DFT results

PrMg5Pt3 (Amm2) | r²SCAN | min. plasma freq. over all directions 3.62 eV | largest plasma energy ħω_p along any direction 4.76 eV | Fermi velocity (RMS average) 5.70 10⁵ m/s | resistivity × mean free path (ρλ) 16.9 10⁻¹⁶ Ω m² | ρλ along the best axis 14.5 10⁻¹⁶ Ω m² | worst-axis ρλ product 21.9 10⁻¹⁶ Ω m²
orthorhombic MgPtSi (Pnma) | r²SCAN | min. plasma freq. over all directions 3.03 eV | largest plasma energy ħω_p along any direction 5.87 eV | Fermi velocity (RMS average) 7.15 10⁵ m/s | resistivity × mean free path (ρλ) 16.7 10⁻¹⁶ Ω m² | ρλ along the best axis 11.5 10⁻¹⁶ Ω m² | worst-axis ρλ product 34.7 10⁻¹⁶ Ω m²
Mn5Si3-type Zr5Si3 (P6_3/mcm) | r²SCAN | min. plasma freq. over all directions 2.42 eV | largest plasma energy ħω_p along any direction 3.38 eV | intraband plasma frequency for a-axis polarisation 2.42 eV | unscreened plasma frequency along b 2.42 eV | plasma energy along the c direction 3.38 eV | Fermi velocity (RMS average) 3.98 10⁵ m/s
L10 TiGa | r²SCAN | min. plasma freq. over all directions 4.44 eV | largest plasma energy ħω_p along any direction 5.31 eV | Fermi velocity (RMS average) 4.97 10⁵ m/s | resistivity × mean free path (ρλ) 9.9 10⁻¹⁶ Ω m² | ρλ along the best axis 8.9 10⁻¹⁶ Ω m² | worst-axis ρλ product 12.7 10⁻¹⁶ Ω m²